Formula  Space group  Method  Remark  Result
Cs4Sn3Br12  No. 83  r2SCAN+rVV10  -  calculated band gap 0.00 eV
Ca2FeN2  I4/mmm  r2SCAN meta-GGA  -  density ρ 3.48 g/cc; atomization energy per atom 4.46 eV per atom; density of states at the Fermi level 0.52 per eV per atom
EuRe2B6  Cmmm  DFT (PBE)  -  site magnetic moment (max.) 6.49 Bohr magnetons; volume magnetization μ0M 0.00 T; absolute spin polarisation at the Fermi level 0.0 %; energy of the lowest non-ferromagnetic order relative to the ferromagnetic state -1 meV per magnetic atom
La2Pd2AgAl5  No. 72  r2SCAN meta-GGA  -  formation energy -0.70 eV per atom
CaCdB2O5  Pc  DD-RSH-CAM with spin-orbit coupling  -  calculated band gap 7.04 eV
Cs2RbGdCl6  No. 14  r2SCAN+rVV10  -  calculated band gap 4.56 eV
KMnCrBr6  Pc  r2SCAN+U  -  magnetization M 0.89 μ_B/atom
DyCuF6  No. 87  r2SCAN meta-GGA  -  formation energy -3.02 eV per atom
Ra2PdTeO6  No. 12  r2SCAN meta-GGA  -  formation energy -1.83 eV per atom
As2PoTe2  No. 12  HSE06 hybrid DFT  -  calculated band gap 0.66 eV
K3Fe5F15  No. 55  r2SCAN+U+rVV10  the magnetic order is undecided  site magnetic moment (max.) 3.92 Bohr magnetons; volume magnetization μ0M 0.22 T; absolute spin polarisation at the Fermi level 100 %; energy of the lowest non-ferromagnetic order relative to the ferromagnetic state -24 meV per magnetic atom
KPd2H2  No. 12  r2SCAN meta-GGA  -  magnetization M 0.00 μ_B/atom